Simulation summary

| crystal | space group | case | functional | remark | result |
|---|---|---|---|---|---|
| gas-phase reaction Rh(acac)3 → Rh(acac)2 + acac | - | acac: acetylacetonate | r2SCAN-D4//PBE0-D3(BJ) | not checked against measurements | molar reaction enthalpy at 298 K 308.7 kJ mol⁻¹ |
| Se–Ta pair (neutral atoms, isolated) | - | lowest electronic state found, classical scattering by the repulsive part of the potential, by centre-of-mass energy | scalar-relativistic Hartree-Fock | not checked against measurements | momentum-transfer cross section at 100 eV 4.89 Å²; momentum-transfer cross section at 300 eV 3.08 Å²; momentum-transfer cross section at 1000 eV 1.72 Å²; momentum-transfer cross section at 3000 eV 0.961 Å² |
| Mn–Te pair (neutral atoms, isolated) | - | lowest electronic state found, spin-unrestricted | scalar-relativistic r2SCAN | - | mean-square total spin ⟨S²⟩ at a distance of 0.7 Å 3.76; mean-square total spin ⟨S²⟩ at a distance of 0.8 Å 0.76; mean-square total spin ⟨S²⟩ at a distance of 0.9 Å 0.75; mean-square total spin ⟨S²⟩ at a distance of 1 Å 3.76; mean-square total spin ⟨S²⟩ at a distance of 1.1 Å 3.76; mean-square total spin ⟨S²⟩ at a distance of 1.2 Å 3.77 |
| the reaction CH3CH2CO* → CH3CHCO* + H* on Co(0001) | - | - | harmonic transition-state theory on optB88-vdW//rev-vdW-DF2 | the same calculation in rev-vdW-DF2 missed its lab check on barriers | log10(k_1/s⁻¹), forward step, T = 200 °C 7.1; log10(k_1/s⁻¹), forward step, T = 300 °C 8.1; log10(k_1/s⁻¹), forward step, T = 400 °C 8.8; log10 of the site-normalized backward rate constant in s⁻¹ at unit coverages, 300 °C 8.2 |
| tetrakis(dimethylamido)hafnium(IV) on the bare (111) face of rhodium | - | coverage 1.01 per nm², intact | r2SCAN+rVV10 | this method missed its lab check | electronic adsorption energy ΔE_ads, exothermic negative -4.11 eV |
| Ta2C | P-3m1 | Co migration by the vacancy mechanism, on Ta's site, paired with a vacancy of Ta | PBEsol on r2SCAN geometries | not checked against measurements | vacancy–solute binding energy, positive for attraction 0.71 eV |
| reaction AlCl2* + NiCl2* → AlCl3* + NiCl* on the Al/Ni-terminated NiAl(110) surface | - | - | harmonic transition-state theory on r2SCAN+rVV10//rev-vdW-DF2 | the same calculation in rev-vdW-DF2 missed its lab check on barriers; the saddle is only one stage's, and another may be higher; DFT didn't follow the whole path | common logarithm of the rate constant of the forward reaction in s⁻¹ per site, at 200 °C and unit coverages 7.9; common logarithm of the rate constant of the forward reaction in s⁻¹ per site, at 300 °C and unit coverages 8.6; common logarithm of the rate constant of the forward reaction in s⁻¹ per site, at 400 °C and unit coverages 9.1; log10 of the site-normalized backward rate constant in s⁻¹ at unit coverages, 300 °C 8.8 |
| Si–Ge bond oxidation by H2O2 in aqueous solution for the Si(OSiH3)2(GeH3)-GeH3 cluster model of SiGe beneath its native oxide | - | 3 further explicit waters, etchant at 1 mol/L, multistep oxidation | B3LYP-D4/C-PCM | this method missed its lab check; ωB97M-V's barriers for Ge and SiGe are far above those from measured etch rates | increase in Gibbs energy at 25 °C across the pair of points setting the barrier in ωB97M-V 94.7 kJ mol⁻¹ |
| Si2H6 adsorbed on the Si-terminated (10-11) surface of hexagonal MoSi2 | - | - | detailed balance with unit sticking on r2SCAN+rVV10//rev-vdW-DF2 | the same calculation in rev-vdW-DF2 missed its lab check on binding energies | desorption rate constant at 200 °C, log10(k/s⁻¹) 11.5; desorption rate constant at 300 °C, log10(k/s⁻¹) 12.0; desorption rate constant at 400 °C, log10(k/s⁻¹) 12.3 |
| Si | Fd-3m | Pt on Si's site at the perfect 60° dislocation, Burgers vector 1/2⟨110⟩, line along ⟨110⟩, glide plane (111), core structure: glide set, with a 5/7 ring and its core atoms paired along the line, one defect per 15.4 Å of line | r²SCAN | - | nearest-neighbor distance of Pt at the dislocation core, charge state 0 2.31 Å; net atomic charge of Pt at the dislocation core from Löwdin population analysis, charge state 0 0.32 e; lowest-energy site to core center distance (q = 0) 2.6 Å; percentage excess in Voronoi volume, in the pristine core, at its preferred site in charge state 0 -0.3 % |
| first intermediate formed when aqueous H3PO4 cleaves the Si-N bond of the silicon nitride model cluster Si(NH2)F2-NHSiH3 | - | 3 further explicit waters, etchant at 1 mol/L, associative path; at this point: adduct | ωB97M-V/SMD//B3LYP-D4 | - | Wiberg index of the scissile Si–N bond to the leaving group 0.81; q_IAO(central Si) 1.91 e; partial charge on the leaving nitrogen from intrinsic atomic orbital analysis -1.19 e; Wiberg bond order of the new Si–O bond 0.61 |
| SiO2 film on the Si(111) substrate | - | Si atom (bonded to 1 O at 1.67 Å and 3 Si at 2.33 to 2.42 Å; 1.0 Å into the Si from the interface) in a stack | HSE06 | one small model of the interface | IAO partial charge on Si in the ground state 0.58 e |
| AuAl | P21/m | 0.2 at.% excess Al, cell with β = 92° | PBEsol + dilute-defect thermodynamics | the same calculation in r2SCAN missed its lab check on diffusion in compounds | apparent activation energy of b-axis diffusion at 300 °C, Al vacancy mechanism, formation plus migration 2.13 eV; sum of effective formation and migration energies for Au interstitial diffusion along b at 300 °C 2.60 eV |
| electron-impact fragmentation of SiH2FCl gas into the cation SiH2Cl⁺ and the atomic anion F⁻ | - | - | CCSD(T)//ωB97X-D3(BJ) | not checked against measurements | thermochemical onset at 0 K 11.13 eV |
| amorphous InGaZnO4 of low density (5.53 g/cm³) | - | Zn atom (with a share of the trapped electrons; neighbours O at 1.95 Å; H at 1.67 Å; nearest metal In at 2.56 Å; 1.22 Å from the defect) at an O vacancy holding one H (charge -1; as H on metal; the missing O was bonded to 1 In and 2 Zn; nearest metals Zn at 1.2 Å, In at 1.9 Å, Zn at 2.1 Å, Ga at 3.1 Å and Zn at 3.7 Å) | r²SCAN | a learned potential made the glass; metals trap two of the electrons, and in HSE06 such forms are almost never as stable as charge +1; includes a lasting rearrangement of the glass | s-electron gain inside the atomic sphere vs. the same atom with no defect 0.09 |
| an isolated pair of neutral Mo and Lu atoms | - | lowest electronic state found | scalar-relativistic r2SCAN | - | excitation energy from the lowest to the next electron configuration found at 0.35 Å 0.10 eV; excitation energy from the lowest to the next electron configuration found at 0.4 Å 0.88 eV; excitation energy from the lowest to the next electron configuration found at 0.8 Å 0.72 eV; excitation energy from the lowest to the next electron configuration found at 1.2 Å 0.68 eV; excitation energy from the lowest to the next electron configuration found at 1.4 Å 0.59 eV; excitation energy from the lowest to the next electron configuration found at 1.6 Å 0.48 eV |
| alpha-aluminum(III) oxide | - | hydrogen-magnesium pair (H_i–Mg_Al), charge +2, spin 1, about C1 symmetry, nucleus: Al with 6 O at 1.83 to 2.00 Å, 3.26 Å from the atom with the most spin | PBEsol on HSE06 geometries | the isotropic part lacks core polarization | ²⁷Al isotropic hyperfine coupling constant -9.81 MHz; ²⁷Al anisotropic hyperfine constant b (A∥ = a + 2b) 0.34 MHz |
| heavily hydrogen-doped β-Ga2O3 (C2/m) with dopants occupying 5.56% of the oxygen sites (3.2×10²¹ atoms/cm³) | - | periodic array of neutral dopants, site beside 3 Ga (1 of them tetrahedral), at the undoped r2SCAN lattice, site symmetry m, no spin-orbit coupling | HSE06 on r2SCAN geometries | not checked against measurements; another form is close in energy, and other methods may prefer it; its carriers are neither clearly free nor bound | impurity potential seen by electrons 1.74 eV from E_C at a crystal momentum transfer of 0.87 Å⁻¹ (rms matrix element × V_cell) 160 eV Å³ |
| β-Si3N4(0001) surface with OH and NH densities of 6.0 and 6.0 nm⁻², respectively | - | bis(ethylcyclopentadienyl)ruthenium adsorbed on a full inhibitor layer of bis(dimethylamino)dimethylsilane (bound by SiMe2(NMe2)2 + H* → SiC4H12N* + C2H7N; 2.0 per nm²), less one molecule per cell,, 1.50 nm² cell, gas at 10 Pa | transition-state theory on ωB97M-V//r2SCAN+rVV10 | not checked against measurements; the slab has a lower form; with estimated vibrations | log10 of the equilibrium fractional coverage by the intact molecule at 250 °C, ignoring reactions -3.1 |
| gas-phase reaction MoOBr4 → MoOBr3 + Br | - | - | a collision-limit estimate on r2SCAN-D4//PBE0-D3(BJ) | not checked against measurements | upper-limit estimate of log10(k_∞ / s⁻¹) at T = 200 °C 0.2; upper-limit estimate of log10(k_∞ / s⁻¹) at T = 300 °C 3.2; upper-limit estimate of log10(k_∞ / s⁻¹) at T = 400 °C 5.3 |
| glassy AlOF | - | reaction Al(acac)2* + F* + Hacac(g) → Al(acac)3* + HF(g) at a top Al atom (originally bonded to 4 F and 2 O), in a rebuilt form of the surface, 1.39 nm² cell | r2SCAN+rVV10 | not checked against measurements; a state may be metastable; crowded by its periodic images; one site of one small amorphous model | reaction energy of the ligand's uptake 1.64 eV |
| interstitial oxygen in amorphous gallium zinc oxide (Ga:Zn = 1:5) | - | at a site where it rests at charge 0 as a peroxide ion, with O bonded to Zn at 2.03 Å, Zn at 2.04 Å, Zn at 2.06 Å, and O bonded to Zn at 1.93 Å, Zn at 2.10 Å | r²SCAN | a learned potential made the glass; not checked against measurements, and a related check on crystals missed; the RPA puts such levels lower in energy; one site in one model | (0/2-) charge transition level below the CBM 0.72 eV |
| NbC (columbium carbide) | Fm-3m, #225 | hydrogen interstitial (H_i), under 1 bar of H2, if no compound forms | r2SCAN+rVV10 on rescaled r2SCAN geometries | not checked against measurements; the defect's cell may have distorted, which slightly raises its energy | log10 of the hydrogen solubility (atoms per host atom) at 100 °C -29.7; log10 of the hydrogen solubility (atoms per host atom) at 400 °C -17.8; log10 of the hydrogen solubility (atoms per host atom) at 800 °C -12.3 |
| amorphous oxide of In and Ga in the atomic ratio 1:1 | - | O atom (bonded to 2 In and 1 Ga; 2.87 Å from the defect) at an O vacancy holding one H (charge +1; as H on metal; the missing O was bonded to 1 In and 2 Ga; nearest metals Ga at 1.7 Å, In at 2.2 Å, Ga at 2.8 Å, In at 3.4 Å and Ga at 3.6 Å) | r²SCAN | not checked against measurements; a learned potential made the glass; includes a lasting rearrangement of the glass; without the cell's charged background, about 0.2 eV higher per unit of positive charge; with the core hole its sign may differ | initial-state O 1s core-level binding energy shift relative to the O average in the defect-free film 0.15 eV; O 1s binding energy shift without final-state effects, relative to the same atom in the absence of the defect 0.11 eV |
| PdHf2H2 | I4/mmm, #139 | r2SCAN structure | LAK | - | average carrier speed at the Fermi level 4.55 ×10⁵ m/s |
| H atom elimination from LuH3 upon gas-phase electron capture to leave the LuH2⁻ anion | - | - | ωB97M-V//ωB97X-D3(BJ) | not checked against measurements | thermochemical onset at 0 K 2.21 eV |
| bare RuAl(110) following oxygen adsorption, 12.0 × 10¹⁴ cm⁻² O added | - | 1.00 nm² cell | r2SCAN+rVV10 | a rebuilt layer, which a real surface needn't reach; from a provisional projection; r2SCAN+rVV10's magnetism here may be an artefact; this coverage is unstable against its neighbours, or a lower structure was missed | avg. ICOHP(Al–Ru) before modification (intact back bonds, lifted surface Al bound to 3 added O) -2.08 eV; avg. intact Al-Ru back-bond ICOHP (after modification, lifted surface Al bonded to 3 added O) -1.55 eV |
| HfF4(100) slab | - | ligand transfer F* + Si(CH3)4 → CH3* + SiF(CH3)3, which hands CH3 to a top Hf atom (originally bonded to 6 F), 1.52 nm² cell | rev-vdW-DF2//r2SCAN+rVV10 | r2SCAN+rVV10 missed its lab check on barriers | activation energy from the adsorbed state 1.39 eV; saddle-point energy relative to the separated reactants 1.00 eV; backward barrier from the adsorbed product state 1.06 eV; overall barrier including desorption (largest rise from any state to a later one) 1.39 eV |
| t-ZrO2 (110) slab in vacuum (P42/nmc, 8 cation layers) | - | indexed on a 3.6 × 3.6 × 5.2 Å cell, with 2 H2O taken up on each face per 26 Å² cell | HSE06 on r2SCAN+rVV10 geometries | not checked against measurements; sensitive to the arrangement of H; the k-mesh can miss a band edge | electron affinity (EA) based on the bulk conduction band edge, averaged over the top and bottom surfaces 1.10 eV |
| the reaction NH3* + O* → NH2* + OH* on Ru(0001) precovered with 11.8 O per nm² | - | 1.02 nm² cell | RPBE//rev-vdW-DF2 | - | reaction barrier referenced to the separately adsorbed reactants 2.02 eV; activation energy of the reverse reaction from the separately adsorbed products 1.03 eV; change in apparent activation energy relative to the clean surface, both measured from the gas phase 1.64 eV |
| amorphous SiOCN with 11 at.% H (Si40O40N18C10H14 model) | - | one H2O molecule, at one cell's lowest site, centred 2.21 Å from the nearest atom of the undisturbed glass, closest contact H to O 1.85 Å, at rest | r2SCAN+rVV10 | the glass is a bond-switching model; for the intact gas, which may also react with the glass | 7th largest harmonic wavenumber of the guest species with the host immobilized 180 cm⁻¹; 8th largest harmonic wavenumber of the guest species with the host immobilized 150 cm⁻¹; 9th largest harmonic wavenumber of the guest species with the host immobilized 90 cm⁻¹ |
| amorphous oxide of Ga and Zn in the atomic ratio 2:1 | - | O atom (neighbours Ga at 1.85 Å (which has 3 O), Ga at 1.97 Å (5 O), Zn at 2.06 Å (4 O), Ga at 2.17 Å (5 O); 3.34 Å from the defect) at an O vacancy (charge +1; the missing O was bonded to 2 Ga and 2 Zn; nearest metals Ga at 1.8 Å, Zn at 2.1 Å, Ga at 2.4 Å, Zn at 2.5 Å and Ga at 3.4 Å) | HSE06 on r2SCAN geometries | a learned potential made the glass; this form is never the stable one in HSE06 | s-projected atomic spin population (PAW sphere) 0.006 electrons; p-orbital spin population in the atom's PAW sphere 0.048 electrons |